Calculated properties

compound	space group	system	method	remark	result
AgCuIn4	I422	(100) surface, 6.8 Å film	AM05	-	D(E) averaged from about 0.2 eV below to about 0.2 eV above EF 0.442 states/eV per atom
hcp scandium	-	-	DFT-PBEsol	-	D(E) averaged from about 0.2 eV below to about 0.2 eV above EF 2.023 states/eV per atom; mean magnitude of the group velocity on the Fermi surface 2.260 10⁵ m/s
orthorhombic Ta3CN2	Amm2	-	DFT-PBEsol	-	D(E) averaged from about 0.2 eV below to about 0.2 eV above EF 0.220 states/eV per atom
cubic Ga2RhRu(1 1 0)	Fm-3m	10.6-Å-thick slab	DFT-PBE	-	D(E) averaged from about 0.2 eV below to about 0.2 eV above EF 0.460 states/eV per atom
orthorhombic ZnMg(1 0 0)	Pmmn	7.8-Å-thick slab	DFT-PBEsol	doubtful	D(E) averaged from about 0.2 eV below to about 0.2 eV above EF 0.358 states/eV per atom
tetragonal WGeSi(1 1 0)	I4mm	4.6-Å-thick slab	DFT-PBE	-	D(E) averaged from about 0.2 eV below to about 0.2 eV above EF 0.887 states/eV per atom
TiSe	Pnma	(001) surface, 6.3 Å film	DFT (LDA)	-	D(E) averaged from about 0.2 eV below to about 0.2 eV above EF 0.970 states/eV per atom
hcp yttrium(10-11)	-	13.6-Å-thick slab	vdW-DF-C09	-	D(E) averaged from about 0.2 eV below to about 0.2 eV above EF 2.057 states/eV per atom
monoclinic niobium(IV) oxide (NbO2)	C2/m	(1 0 0) surface plane, 12.2-Å-thick slab	DFT-PBEsol	-	D(E) averaged from about 0.2 eV below to about 0.2 eV above EF 0.407 states/eV per atom
tetragonal AlZnMn2	P4/mmm	-	DFT (LDA)	-	D(E) averaged from about 0.2 eV below to about 0.2 eV above EF 0.715 states/eV per atom; mean magnitude of the group velocity on the Fermi surface 3.579 10⁵ m/s; spin polarization near the Fermi level -43.68 %; maximum site-projected spin moment 2.515 μ_B
monoclinic WTaS3Se	C2/m	freestanding sheet, 2 layers thick	PBE+D3(BJ)	-	D(E) averaged from about 0.2 eV below to about 0.2 eV above EF 0.487 states/eV per atom
hexagonal ZrHfN2(11-20)	P-6m2	9.4-Å-thick slab	RPBE	-	D(E) averaged from about 0.2 eV below to about 0.2 eV above EF 0.505 states/eV per atom
orthorhombic titanium monosilicide (TiSi)	Cmmm	-	revPBE	-	D(E) averaged from about 0.2 eV below to about 0.2 eV above EF 0.594 states/eV per atom
L12 AuPd3(1 1 1)	-	9.1-Å-thick slab	DFT-PBE	doubtful	D(E) averaged from about 0.2 eV below to about 0.2 eV above EF 1.479 states/eV per atom
hexagonal Ti2Zr(10-10)	P6/mmm	12.1-Å-thick slab	WC	-	D(E) averaged from about 0.2 eV below to about 0.2 eV above EF 1.426 states/eV per atom
PtNiSi2	Pmc21	(010) surface, 17.2 Å film	DFT-PBE	-	D(E) averaged from about 0.2 eV below to about 0.2 eV above EF 0.416 states/eV per atom